Computed values

PBEsol on HSE06 geometries run on monoclinic ZrO₂ in #14, native O interstitial (Oᵢ), charge -1, spin 1/2, about C1 symmetry, nucleus: Zr with 7 O at 2.06 to 2.29 Å, 3.19 Å from the atom with the most spin (remark: this charge is never the stable one; the sign means little, as η is near 1) finished: e²qQ/h (⁹¹Zr) = -20.6 MHz